Relaxed structures from a DFT study of C2H4 adsorbed on bare TiN(111), ending in Ti

They can include metastable forms and reference structures, such as a clean host or a free molecule. Learned potentials proposed many of the starting structures, and made any amorphous part.

A slab (C2H4N36O12Ti48, net moment 6.8 μB), relaxed in r2SCAN+rVV10 with the first 48 atoms held:
102
Lattice="10.3475 0 0 -5.1737 8.9612 0 0 0 29" pbc="T T F"
O 1.725 0 5
O 6.898 0 5
O -0.862 1.494 5
O 4.311 1.494 5
O 1.725 2.987 5
O 6.898 2.987 5
O -0.862 4.481 5
O 4.311 4.481 5
O -3.449 5.974 5
O 1.725 5.974 5
O -0.862 7.468 5
O 4.311 7.468 5
Ti 3.449 0 5.95
Ti 8.623 0 5.95
Ti 0.862 1.494 5.95
Ti 6.036 1.494 5.95
Ti -1.725 2.987 5.95
Ti 3.449 2.987 5.95
Ti 0.862 4.481 5.95
Ti 6.036 4.481 5.95
Ti -1.725 5.974 5.95
Ti 3.449 5.974 5.95
Ti -4.311 7.468 5.95
Ti 0.862 7.468 5.95
N 0 0 7.17
N 5.174 0 7.17
N 2.587 1.494 7.17
N 7.761 1.494 7.17
N 0 2.987 7.17
N 5.174 2.987 7.17
N -2.587 4.481 7.17
N 2.587 4.481 7.17
N 0 5.974 7.17
N 5.174 5.974 7.17
N -2.587 7.468 7.17
N 2.587 7.468 7.17
Ti 1.725 0 8.389
Ti 6.898 0 8.389
Ti -0.862 1.494 8.389
Ti 4.311 1.494 8.389
Ti 1.725 2.987 8.389
Ti 6.898 2.987 8.389
Ti -0.862 4.481 8.389
Ti 4.311 4.481 8.389
Ti -3.449 5.974 8.389
Ti 1.725 5.974 8.389
Ti -0.862 7.468 8.389
Ti 4.311 7.468 8.389
N 3.452 0.005 9.626
N 8.621 0.005 9.629
N 0.864 1.499 9.63
N 6.039 1.498 9.628
N -1.72 2.992 9.633
N 3.452 2.994 9.63
N 0.863 4.483 9.631
N 6.04 4.483 9.628
N -1.72 5.973 9.63
N 3.45 5.975 9.63
N -4.311 7.471 9.626
N 0.862 7.47 9.629
Ti -2.579 7.466 10.846
Ti 5.166 0.008 10.872
Ti 10.34 0.006 10.858
Ti 2.591 1.495 10.86
Ti 7.763 1.494 10.87
Ti 0.002 2.985 10.877
Ti 5.175 2.986 10.866
Ti -2.581 4.489 10.882
Ti 2.585 4.479 10.879
Ti -0.003 5.969 10.871
Ti 5.171 5.972 10.868
Ti 2.588 7.469 10.865
N 1.719 0.001 12.071
N 6.91 0.005 12.084
N -0.863 1.5 12.088
N 4.318 1.518 12.085
N 1.731 2.99 12.094
N 6.907 2.993 12.091
N -0.86 4.495 12.102
N 4.312 4.479 12.09
N -3.44 5.976 12.08
N 1.728 5.979 12.092
N -0.857 7.454 12.082
N 4.3 7.471 12.069
Ti 3.431 0.013 13.189
Ti 8.655 0.007 13.208
Ti 0.892 1.51 13.228
Ti 6.044 1.497 13.206
Ti -1.704 3.005 13.217
Ti 3.46 2.997 13.211
Ti 0.858 4.492 13.224
Ti 6.037 4.487 13.219
Ti -1.736 6.025 13.235
Ti 3.463 5.986 13.215
Ti 6.046 7.446 13.181
Ti 0.869 7.485 13.201
C -2.869 8.024 14.914
C 2.267 0.595 14.968
H -3.902 7.643 15.165
H 1.239 0.931 15.251
H 2.944 1.044 15.698
H -2.228 7.556 15.664

A slab (C2H4N36O12Ti48, net moment 4.4 μB), relaxed in r2SCAN+rVV10 with the first 48 atoms held:
102
Lattice="10.3475 0 0 -5.1737 8.9612 0 0 0 29" pbc="T T F"
O 1.725 0 5
O 6.898 0 5
O -0.862 1.494 5
O 4.311 1.494 5
O 1.725 2.987 5
O 6.898 2.987 5
O -0.862 4.481 5
O 4.311 4.481 5
O -3.449 5.974 5
O 1.725 5.974 5
O -0.862 7.468 5
O 4.311 7.468 5
Ti 3.449 0 5.95
Ti 8.623 0 5.95
Ti 0.862 1.494 5.95
Ti 6.036 1.494 5.95
Ti -1.725 2.987 5.95
Ti 3.449 2.987 5.95
Ti 0.862 4.481 5.95
Ti 6.036 4.481 5.95
Ti -1.725 5.974 5.95
Ti 3.449 5.974 5.95
Ti -4.311 7.468 5.95
Ti 0.862 7.468 5.95
N 0 0 7.17
N 5.174 0 7.17
N 2.587 1.494 7.17
N 7.761 1.494 7.17
N 0 2.987 7.17
N 5.174 2.987 7.17
N -2.587 4.481 7.17
N 2.587 4.481 7.17
N 0 5.974 7.17
N 5.174 5.974 7.17
N -2.587 7.468 7.17
N 2.587 7.468 7.17
Ti 1.725 0 8.389
Ti 6.898 0 8.389
Ti -0.862 1.494 8.389
Ti 4.311 1.494 8.389
Ti 1.725 2.987 8.389
Ti 6.898 2.987 8.389
Ti -0.862 4.481 8.389
Ti 4.311 4.481 8.389
Ti -3.449 5.974 8.389
Ti 1.725 5.974 8.389
Ti -0.862 7.468 8.389
Ti 4.311 7.468 8.389
N 3.45 0.003 9.63
N 8.617 0.003 9.628
N 0.868 1.496 9.621
N 6.032 1.494 9.633
N 3.457 2.995 9.629
N 8.625 2.978 9.625
N 0.868 4.485 9.624
N 6.038 4.48 9.629
N -1.719 5.97 9.628
N 3.453 5.987 9.628
N -4.307 7.468 9.622
N 0.855 7.475 9.635
Ti 5.184 5.974 10.847
Ti 5.162 8.951 10.842
Ti 5.149 0.001 10.884
Ti 2.608 1.502 10.867
Ti 7.746 1.477 10.884
Ti 0.01 2.993 10.857
Ti 5.179 2.996 10.881
Ti 2.592 4.495 10.871
Ti 7.767 4.462 10.858
Ti 0.005 5.965 10.867
Ti -2.582 7.463 10.853
Ti 2.571 7.483 10.879
N 1.714 0.014 12.017
N 6.89 0.003 12.104
N 4.301 1.487 12.12
N 9.476 1.494 12.058
N 1.745 3.013 12.069
N 6.909 2.97 12.092
N -0.845 4.461 12.069
N 4.317 4.492 12.092
N -3.441 5.961 12.069
N 1.723 5.989 12.092
N -0.866 7.48 12.103
N 4.319 7.48 12.08
Ti 0.86 1.514 13.188
Ti 6.033 1.486 13.213
Ti -1.718 3.005 13.194
Ti 3.451 2.999 13.204
Ti 0.874 4.491 13.202
Ti 6.047 4.504 13.202
Ti -1.723 5.981 13.167
Ti 3.487 5.997 13.194
Ti 0.873 7.487 13.205
Ti 8.745 0.02 13.264
Ti -4.266 7.503 13.29
Ti -1.882 8.951 13.316
H 5.188 5.962 14.191
H -2.517 7.31 14.187
C 0.058 0.101 14.645
C 1.47 0.179 14.758
H 9.766 0.023 15.538
H 1.964 0.116 15.729

A slab (C2H4N36O12Ti48, net moment 2.5 μB), relaxed in rev-vdW-DF2 with the first 48 atoms held:
102
Lattice="10.362 0 0 -5.181 8.9737 0 0 0 29.0406" pbc="T T F"
O 1.727 0 5.007
O 6.908 0 5.007
O -0.863 1.496 5.007
O 4.317 1.496 5.007
O 1.727 2.991 5.007
O 6.908 2.991 5.007
O -0.863 4.487 5.007
O 4.317 4.487 5.007
O -3.454 5.982 5.007
O 1.727 5.982 5.007
O -0.863 7.479 5.007
O 4.317 7.479 5.007
Ti 3.454 0 5.958
Ti 8.635 0 5.958
Ti 0.863 1.496 5.958
Ti 6.045 1.496 5.958
Ti -1.727 2.991 5.958
Ti 3.454 2.991 5.958
Ti 0.863 4.487 5.958
Ti 6.045 4.487 5.958
Ti -1.727 5.982 5.958
Ti 3.454 5.982 5.958
Ti -4.317 7.479 5.958
Ti 0.863 7.479 5.958
N 0 0 7.18
N 5.181 0 7.18
N 2.591 1.496 7.18
N 7.772 1.496 7.18
N 0 2.991 7.18
N 5.181 2.991 7.18
N -2.591 4.487 7.18
N 2.591 4.487 7.18
N 0 5.982 7.18
N 5.181 5.982 7.18
N -2.591 7.479 7.18
N 2.591 7.479 7.18
Ti 1.727 0 8.401
Ti 6.908 0 8.401
Ti -0.863 1.496 8.401
Ti 4.317 1.496 8.401
Ti 1.727 2.991 8.401
Ti 6.908 2.991 8.401
Ti -0.863 4.487 8.401
Ti 4.317 4.487 8.401
Ti -3.454 5.982 8.401
Ti 1.727 5.982 8.401
Ti -0.863 7.479 8.401
Ti 4.317 7.479 8.401
N 3.459 0.008 9.64
N 0.865 1.501 9.642
N 6.046 1.498 9.642
N -1.723 2.989 9.64
N 3.457 2.999 9.641
N 0.86 4.492 9.643
N 6.048 4.489 9.637
N -1.724 5.986 9.639
N 3.447 5.987 9.64
N -4.315 7.482 9.636
N 0.862 7.478 9.645
N 3.456 8.97 9.642
Ti 0.005 0.001 10.879
Ti 5.183 0.004 10.887
Ti 2.594 1.506 10.879
Ti 7.775 1.487 10.874
Ti 0 2.991 10.888
Ti 5.189 2.995 10.886
Ti -2.582 4.479 10.874
Ti 2.579 4.497 10.886
Ti -0.014 5.983 10.892
Ti 5.167 5.987 10.855
Ti -2.578 7.492 10.87
Ti 2.585 7.47 10.892
N -3.451 5.987 12.033
N 1.734 0.013 12.106
N 6.909 0.001 12.123
N -0.857 1.498 12.11
N 4.323 1.502 12.117
N 1.728 2.996 12.125
N 6.915 2.991 12.103
N -0.872 4.495 12.132
N 4.317 4.488 12.092
N 1.723 5.986 12.128
N -0.866 7.482 12.125
N 4.322 7.478 12.118
Ti 3.449 0.008 13.209
Ti 8.641 0.02 13.21
Ti 0.868 1.485 13.218
Ti 6.055 1.52 13.216
Ti 3.464 3.004 13.209
Ti 8.627 2.987 13.2
Ti 0.865 4.503 13.216
Ti 6.061 4.557 13.237
Ti -1.787 6.004 13.25
Ti 3.529 5.968 13.246
Ti -4.284 7.439 13.227
Ti 0.869 7.478 13.217
C 6.761 5.732 14.928
C 5.292 6.19 14.865
H 5.259 7.337 15.035
H 6.784 4.593 15.107
H 4.646 5.835 15.685
H -3.007 6.119 15.767

A slab (C2H4N36O12Ti48, net moment 3.8 μB), relaxed in vdW-DF2 with the first 48 atoms held:
102
Lattice="10.6041 0 0 -5.3021 9.1834 0 0 0 29.7192" pbc="T T F"
O 1.768 0 5.124
O 7.069 0 5.124
O -0.883 1.531 5.124
O 4.418 1.531 5.124
O 1.768 3.061 5.124
O 7.069 3.061 5.124
O -0.883 4.592 5.124
O 4.418 4.592 5.124
O -3.535 6.122 5.124
O 1.768 6.122 5.124
O -0.883 7.653 5.124
O 4.418 7.653 5.124
Ti 3.534 0 6.098
Ti 8.837 0 6.098
Ti 0.883 1.531 6.098
Ti 6.186 1.531 6.098
Ti -1.768 3.061 6.098
Ti 3.534 3.061 6.098
Ti 0.883 4.592 6.098
Ti 6.186 4.592 6.098
Ti -1.768 6.122 6.098
Ti 3.534 6.122 6.098
Ti -4.418 7.653 6.098
Ti 0.883 7.653 6.098
N 0 0 7.348
N 5.302 0 7.348
N 2.651 1.531 7.348
N 7.953 1.531 7.348
N 0 3.061 7.348
N 5.302 3.061 7.348
N -2.651 4.592 7.348
N 2.651 4.592 7.348
N 0 6.122 7.348
N 5.302 6.122 7.348
N -2.651 7.653 7.348
N 2.651 7.653 7.348
Ti 1.768 0 8.597
Ti 7.069 0 8.597
Ti -0.883 1.531 8.597
Ti 4.418 1.531 8.597
Ti 1.768 3.061 8.597
Ti 7.069 3.061 8.597
Ti -0.883 4.592 8.597
Ti 4.418 4.592 8.597
Ti -3.535 6.122 8.597
Ti 1.768 6.122 8.597
Ti -0.883 7.653 8.597
Ti 4.418 7.653 8.597
N 3.537 0.004 9.861
N 8.837 0.002 9.862
N 0.883 1.532 9.863
N 6.188 1.533 9.86
N -1.763 3.062 9.863
N 3.535 3.065 9.86
N 0.885 4.593 9.863
N 6.188 4.595 9.861
N -1.765 6.124 9.863
N 3.533 6.126 9.863
N -4.418 7.656 9.863
N 0.885 7.653 9.863
Ti 5.302 0 11.131
Ti 2.651 1.531 11.131
Ti 7.954 1.533 11.129
Ti -0.004 3.065 11.142
Ti 5.307 3.07 11.132
Ti 2.652 4.594 11.129
Ti 7.954 4.586 11.121
Ti -0.002 6.123 11.135
Ti 5.296 6.12 11.121
Ti -2.648 7.659 11.129
Ti 2.656 7.652 11.142
Ti -5.301 9.182 11.134
N 1.775 0.009 12.385
N 7.069 -0.001 12.396
N -0.885 1.537 12.402
N 4.417 1.529 12.39
N 1.767 3.061 12.396
N 7.082 3.051 12.398
N -0.882 4.59 12.399
N 4.403 4.598 12.398
N -3.525 6.14 12.374
N 1.773 6.124 12.402
N -0.881 7.664 12.385
N 4.415 7.654 12.399
Ti 8.831 0.018 13.53
Ti 0.886 1.525 13.527
Ti 6.183 1.535 13.513
Ti -1.772 3.069 13.53
Ti 3.539 3.061 13.512
Ti 0.901 4.597 13.53
Ti 6.211 4.637 13.51
Ti -1.744 6.104 13.534
Ti 3.545 6.122 13.531
Ti 0.877 7.652 13.527
Ti 6.157 7.666 13.531
Ti -1.772 9.176 13.522
C 7.451 5.261 15.326
C 6.114 6.031 15.322
H -2.321 5.961 15.581
H 6.305 7.103 15.575
H 7.512 4.454 16.056
H 5.382 5.683 16.051

A slab (C2H4N36O12Ti48, net moment 4.2 μB), relaxed in RPBE with the first 48 atoms held:
102
Lattice="10.4686 0 0 -5.2343 9.066 0 0 0 29.3393" pbc="T T F"
O 1.745 0 5.059
O 6.979 0 5.059
O -0.872 1.512 5.059
O 4.361 1.512 5.059
O 1.745 3.022 5.059
O 6.979 3.022 5.059
O -0.872 4.533 5.059
O 4.361 4.533 5.059
O -3.489 6.044 5.059
O 1.745 6.044 5.059
O -0.872 7.555 5.059
O 4.361 7.555 5.059
Ti 3.489 0 6.02
Ti 8.724 0 6.02
Ti 0.872 1.512 6.02
Ti 6.107 1.512 6.02
Ti -1.745 3.022 6.02
Ti 3.489 3.022 6.02
Ti 0.872 4.533 6.02
Ti 6.107 4.533 6.02
Ti -1.745 6.044 6.02
Ti 3.489 6.044 6.02
Ti -4.361 7.555 6.02
Ti 0.872 7.555 6.02
N 0 0 7.254
N 5.234 0 7.254
N 2.617 1.512 7.254
N 7.852 1.512 7.254
N 0 3.022 7.254
N 5.234 3.022 7.254
N -2.617 4.533 7.254
N 2.617 4.533 7.254
N 0 6.044 7.254
N 5.234 6.044 7.254
N -2.617 7.555 7.254
N 2.617 7.555 7.254
Ti 1.745 0 8.487
Ti 6.979 0 8.487
Ti -0.872 1.512 8.487
Ti 4.361 1.512 8.487
Ti 1.745 3.022 8.487
Ti 6.979 3.022 8.487
Ti -0.872 4.533 8.487
Ti 4.361 4.533 8.487
Ti -3.489 6.044 8.487
Ti 1.745 6.044 8.487
Ti -0.872 7.555 8.487
Ti 4.361 7.555 8.487
N 3.494 0.007 9.74
N 0.874 1.517 9.741
N 6.107 1.514 9.741
N -1.741 3.022 9.739
N 3.492 3.03 9.741
N 0.87 4.538 9.743
N 6.11 4.536 9.737
N -1.741 6.047 9.74
N 3.484 6.048 9.74
N -4.359 7.558 9.736
N 0.871 7.555 9.744
N 3.491 9.063 9.739
Ti 0.005 0 10.99
Ti 5.236 0.003 10.999
Ti 2.62 1.52 10.991
Ti 7.854 1.504 10.983
Ti 0.001 3.023 10.999
Ti 5.243 3.028 11.001
Ti -2.612 4.524 10.989
Ti 2.605 4.544 10.999
Ti -0.014 6.045 11.004
Ti 5.219 6.049 10.972
Ti 2.613 7.545 11.004
Ti -2.604 7.569 10.985
N 1.751 0.014 12.227
N 6.979 0.001 12.243
N -0.867 1.515 12.229
N 4.366 1.516 12.24
N 1.746 3.026 12.248
N 6.987 3.021 12.227
N 4.362 4.537 12.224
N -3.487 6.05 12.166
N -0.874 7.558 12.25
N 4.365 7.557 12.246
N -0.879 4.54 12.253
N 1.741 6.048 12.25
Ti 3.482 0.006 13.345
Ti 8.725 0.026 13.336
Ti 0.876 1.501 13.349
Ti 6.118 1.537 13.347
Ti 3.499 3.034 13.342
Ti 8.719 3.018 13.331
Ti 0.878 7.554 13.35
Ti 0.876 4.55 13.351
Ti 6.132 4.601 13.381
Ti 3.562 6.035 13.378
Ti -1.799 6.058 13.385
Ti -4.338 7.52 13.359
C 5.367 6.266 15.047
C 6.809 5.723 15.123
H 5.4 7.396 15.246
H 6.771 4.599 15.33
H 4.679 5.912 15.83
H -3.031 6.12 15.929

A slab (C2H4N36O12Ti48, net moment 1 μB), relaxed in rev-vdW-DF2 with the first 48 atoms held:
102
Lattice="10.362 0 0 -5.181 8.9737 0 0 0 29.0406" pbc="T T F"
O 1.727 0 5.007
O 6.908 0 5.007
O -0.863 1.496 5.007
O 4.317 1.496 5.007
O 1.727 2.991 5.007
O 6.908 2.991 5.007
O -0.863 4.487 5.007
O 4.317 4.487 5.007
O -3.454 5.982 5.007
O 1.727 5.982 5.007
O -0.863 7.479 5.007
O 4.317 7.479 5.007
Ti 3.454 0 5.958
Ti 8.635 0 5.958
Ti 0.863 1.496 5.958
Ti 6.045 1.496 5.958
Ti -1.727 2.991 5.958
Ti 3.454 2.991 5.958
Ti 0.863 4.487 5.958
Ti 6.045 4.487 5.958
Ti -1.727 5.982 5.958
Ti 3.454 5.982 5.958
Ti -4.317 7.479 5.958
Ti 0.863 7.479 5.958
N 0 0 7.18
N 5.181 0 7.18
N 2.591 1.496 7.18
N 7.772 1.496 7.18
N 0 2.991 7.18
N 5.181 2.991 7.18
N -2.591 4.487 7.18
N 2.591 4.487 7.18
N 0 5.982 7.18
N 5.181 5.982 7.18
N -2.591 7.479 7.18
N 2.591 7.479 7.18
Ti 1.727 0 8.401
Ti 6.908 0 8.401
Ti -0.863 1.496 8.401
Ti 4.317 1.496 8.401
Ti 1.727 2.991 8.401
Ti 6.908 2.991 8.401
Ti -0.863 4.487 8.401
Ti 4.317 4.487 8.401
Ti -3.454 5.982 8.401
Ti 1.727 5.982 8.401
Ti -0.863 7.479 8.401
Ti 4.317 7.479 8.401
N 3.455 0.002 9.643
N 8.629 0.002 9.64
N 0.871 1.498 9.633
N 6.04 1.495 9.644
N 3.461 3 9.64
N 8.637 2.982 9.637
N 0.869 4.492 9.635
N 6.047 4.487 9.642
N -1.722 5.978 9.639
N 3.457 5.995 9.641
N -4.313 7.479 9.635
N 0.856 7.487 9.647
Ti 5.157 0.004 10.899
Ti 2.614 1.507 10.883
Ti 7.756 1.477 10.894
Ti 0.012 2.997 10.866
Ti 5.188 2.997 10.891
Ti 2.595 4.504 10.882
Ti 7.779 4.468 10.873
Ti 0.001 5.975 10.878
Ti 5.191 5.983 10.865
Ti -2.586 7.472 10.868
Ti 2.575 7.494 10.894
Ti 5.171 8.966 10.854
N 1.717 0.014 12.033
N 6.902 0.003 12.138
N 9.488 1.498 12.078
N 1.747 3.019 12.098
N 6.917 2.972 12.121
N -0.844 4.465 12.094
N 4.321 4.496 12.115
N -3.444 5.967 12.097
N 1.724 5.997 12.119
N -0.869 7.489 12.127
N 4.325 7.491 12.101
N 4.304 1.488 12.155
Ti 0.86 1.507 13.194
Ti 6.04 1.49 13.214
Ti -1.719 3.006 13.199
Ti 3.457 3.003 13.207
Ti 0.873 4.499 13.2
Ti 6.046 4.51 13.212
Ti -1.724 5.989 13.177
Ti 3.496 6.003 13.21
Ti 0.871 7.491 13.212
Ti 8.762 0.02 13.272
Ti -4.277 7.512 13.297
Ti -1.885 8.955 13.323
H 5.195 5.971 14.222
H -2.528 7.319 14.217
C 0.065 0.106 14.672
C 1.48 0.188 14.777
H 9.788 0.026 15.574
H 1.988 0.112 15.749

A slab (C2H4N36O12Ti48, net moment 0.6 μB), relaxed in vdW-DF2 with the first 48 atoms held:
102
Lattice="10.6041 0 0 -5.3021 9.1834 0 0 0 29.7192" pbc="T T F"
O 1.768 0 5.124
O 7.069 0 5.124
O -0.883 1.531 5.124
O 4.418 1.531 5.124
O 1.768 3.061 5.124
O 7.069 3.061 5.124
O -0.883 4.592 5.124
O 4.418 4.592 5.124
O -3.535 6.122 5.124
O 1.768 6.122 5.124
O -0.883 7.653 5.124
O 4.418 7.653 5.124
Ti 3.534 0 6.098
Ti 8.837 0 6.098
Ti 0.883 1.531 6.098
Ti 6.186 1.531 6.098
Ti -1.768 3.061 6.098
Ti 3.534 3.061 6.098
Ti 0.883 4.592 6.098
Ti 6.186 4.592 6.098
Ti -1.768 6.122 6.098
Ti 3.534 6.122 6.098
Ti -4.418 7.653 6.098
Ti 0.883 7.653 6.098
N 0 0 7.348
N 5.302 0 7.348
N 2.651 1.531 7.348
N 7.953 1.531 7.348
N 0 3.061 7.348
N 5.302 3.061 7.348
N -2.651 4.592 7.348
N 2.651 4.592 7.348
N 0 6.122 7.348
N 5.302 6.122 7.348
N -2.651 7.653 7.348
N 2.651 7.653 7.348
Ti 1.768 0 8.597
Ti 7.069 0 8.597
Ti -0.883 1.531 8.597
Ti 4.418 1.531 8.597
Ti 1.768 3.061 8.597
Ti 7.069 3.061 8.597
Ti -0.883 4.592 8.597
Ti 4.418 4.592 8.597
Ti -3.535 6.122 8.597
Ti 1.768 6.122 8.597
Ti -0.883 7.653 8.597
Ti 4.418 7.653 8.597
N 3.534 0.001 9.867
N 8.834 0.002 9.864
N 0.889 1.532 9.854
N 6.181 1.528 9.866
N 3.54 3.068 9.861
N 8.839 3.052 9.857
N 0.889 4.595 9.856
N 6.187 4.593 9.863
N -1.763 6.119 9.861
N 3.539 6.135 9.863
N -4.414 7.653 9.857
N 0.877 7.661 9.868
Ti 2.675 1.538 11.138
Ti 0.012 3.064 11.116
Ti 5.31 3.071 11.134
Ti 2.655 4.609 11.131
Ti 7.96 4.572 11.121
Ti 0.003 6.112 11.125
Ti 5.313 6.123 11.114
Ti -2.646 7.645 11.12
Ti 2.635 7.671 11.147
Ti 5.294 9.172 11.111
Ti 5.269 0.003 11.151
Ti 7.936 1.509 11.15
N 1.753 0.014 12.314
N 7.059 0.003 12.42
N 4.404 1.521 12.438
N 9.709 1.532 12.36
N 7.078 3.039 12.4
N 1.787 3.089 12.378
N -0.863 4.57 12.372
N 4.422 4.6 12.396
N 1.765 6.137 12.401
N 7.079 6.104 12.378
N -0.887 7.662 12.41
N 4.424 7.666 12.385
Ti 6.177 1.523 13.518
Ti 0.876 1.559 13.516
Ti -1.761 3.085 13.504
Ti 3.541 3.071 13.505
Ti 0.893 4.603 13.507
Ti 6.191 4.607 13.518
Ti -1.76 6.128 13.482
Ti 3.575 6.141 13.516
Ti 0.895 7.666 13.514
Ti 8.974 0.023 13.59
Ti -4.372 7.682 13.625
Ti -1.952 9.164 13.653
H 5.317 6.102 14.514
H -2.579 7.471 14.515
C 0.065 0.113 15.013
C 1.478 0.205 15.127
H 10.049 0.03 15.918
H 1.965 0.138 16.101

A slab (C2H4N36O12Ti48, net moment 2.8 μB), relaxed in RPBE with the first 48 atoms held:
102
Lattice="10.4686 0 0 -5.2343 9.066 0 0 0 29.3393" pbc="T T F"
O 1.745 0 5.059
O 6.979 0 5.059
O -0.872 1.512 5.059
O 4.361 1.512 5.059
O 1.745 3.022 5.059
O 6.979 3.022 5.059
O -0.872 4.533 5.059
O 4.361 4.533 5.059
O -3.489 6.044 5.059
O 1.745 6.044 5.059
O -0.872 7.555 5.059
O 4.361 7.555 5.059
Ti 3.489 0 6.02
Ti 8.724 0 6.02
Ti 0.872 1.512 6.02
Ti 6.107 1.512 6.02
Ti -1.745 3.022 6.02
Ti 3.489 3.022 6.02
Ti 0.872 4.533 6.02
Ti 6.107 4.533 6.02
Ti -1.745 6.044 6.02
Ti 3.489 6.044 6.02
Ti -4.361 7.555 6.02
Ti 0.872 7.555 6.02
N 0 0 7.254
N 5.234 0 7.254
N 2.617 1.512 7.254
N 7.852 1.512 7.254
N 0 3.022 7.254
N 5.234 3.022 7.254
N -2.617 4.533 7.254
N 2.617 4.533 7.254
N 0 6.044 7.254
N 5.234 6.044 7.254
N -2.617 7.555 7.254
N 2.617 7.555 7.254
Ti 1.745 0 8.487
Ti 6.979 0 8.487
Ti -0.872 1.512 8.487
Ti 4.361 1.512 8.487
Ti 1.745 3.022 8.487
Ti 6.979 3.022 8.487
Ti -0.872 4.533 8.487
Ti 4.361 4.533 8.487
Ti -3.489 6.044 8.487
Ti 1.745 6.044 8.487
Ti -0.872 7.555 8.487
Ti 4.361 7.555 8.487
N 3.49 0.003 9.744
N 8.718 0.003 9.741
N 0.879 1.514 9.732
N 6.102 1.51 9.744
N 3.497 3.031 9.74
N 8.726 3.013 9.736
N 0.878 4.537 9.735
N 6.109 4.534 9.741
N -1.74 6.04 9.739
N 3.493 6.057 9.74
N -4.357 7.556 9.734
N 0.865 7.564 9.747
Ti 5.207 0.003 11.012
Ti 2.642 1.523 10.998
Ti 7.836 1.491 11.01
Ti 0.012 3.027 10.981
Ti 5.242 3.03 11.003
Ti 2.622 4.55 10.996
Ti 7.859 4.513 10.985
Ti 0.002 6.035 10.99
Ti 5.246 6.045 10.976
Ti -2.613 7.549 10.981
Ti 2.601 7.572 11.008
Ti 5.225 9.057 10.968
N 1.734 0.015 12.16
N 9.586 1.513 12.205
N 1.765 3.049 12.225
N 6.989 3.003 12.242
N -0.853 4.512 12.217
N 4.366 4.543 12.238
N -3.48 6.029 12.22
N 1.743 6.059 12.242
N 4.37 7.569 12.228
N 6.971 0.004 12.261
N 4.349 1.503 12.278
N -0.876 7.566 12.251
Ti 0.867 1.523 13.335
Ti 6.102 1.507 13.347
Ti -1.739 3.042 13.332
Ti 3.495 3.036 13.34
Ti 0.883 4.549 13.337
Ti 6.109 4.558 13.343
Ti -1.743 6.055 13.308
Ti 3.536 6.065 13.341
Ti 0.883 7.569 13.344
Ti 8.859 0.021 13.408
Ti -4.319 7.591 13.441
Ti -1.911 9.046 13.461
H 5.248 6.024 14.364
H -2.545 7.393 14.361
C 0.068 0.106 14.829
C 1.49 0.188 14.928
H 9.915 0.036 15.741
H 1.992 0.128 15.904
